Simulation summary

Formula & Space group & System & Method & Remark & Result \\
\hline
Ag2B2SSe3 & C2 & (100) surface, 9.0 Å film & r2SCAN & - & ionization potential 5.89 eV \\
tetragonal Ir2ZnGa & P4/mmm & (110) surface, 12.7 Å thin film & WC & doubtful: it includes the strain energy of another functional's geometry & surface energy 2.04 J/m² \\
hexagonal Nb2Mn3Ge & P6_3/mmc & Ti incorporated on the Nb sublattice (Ti_Nb), on 1 of 12 sublattice sites & PBEsol & - & substitution energy -0.32 eV \\
trigonal Pb4Cd2Se5Te & P-3m1 & neutral vacancy on the Pb sublattice (V_Pb) (site 2 of 2), relative to the pure elements, supercell of 36 atoms & r2SCAN+rVV10 & - & defect formation energy 2.27 eV \\
clinopyroxene magnesium metagermanate & C2/c & Ni incorporated on the Mg sublattice (Ni_Mg) (site 1 of 2), on 1 of 8 sublattice sites & PBEsol+SOC & - & net spin moment of the cell 1.998 μB; largest spin moment on one atom 1.563 μB; largest orbital moment on one atom, in size 0.137 μB \\
trigonal In2Sn7 & P-31m & (10-10) surface, 19.7 Å thin film & LDA & doubtful: it includes the strain energy of another functional's geometry & surface energy 0.58 J/m² \\
trigonal IrCu2 & P-3m1 & (0001) surface, 18.8 Å thin film & PET-OMat-S (machine-learned potential) & - & surface energy 1.79 J/m² \\
CoRh2Te4 & - & film with its surfaces parallel to the (001) planes, thickness: approx. 12 Å, indexing: ordered cell, substitution: S for outermost Te & HISS & - & calculated band gap 0.00 eV \\
tetragonal Pd3NiS4 & P4_2/m & neutral vacancy on the Ni sublattice (V_Ni), 32-atom host supercell & optPBE-vdW & doubtful & net spin moment of the cell 0.348 μB; largest spin moment on one atom 0.031 μB \\
orthorhombic plutonium triiodide (PuI3) & Cmcm & 2D sheet, 1-layer-thick film & r2SCAN+D3(BJ) & - & largest spin moment on one atom 4.936 μB \\
tetragonal YSc4Pd5 & P4/mmm & Cu incorporated on the Pd sublattice (Cu_Pd) (site 2 of 3), on 1 of 20 sublattice sites & r2SCAN & - & lattice constant a 3.346 Å; lattice constant c 16.54 Å; mean distance from the doped site to its 13 nearest neighbours 3.065 Å; change in volume per atom -0.221 % \\
trigonal TaMoAs2 & P-3m1 & - & MACE-MPA-0 (machine-learned potential) & - & energy of formation -0.30 eV per atom \\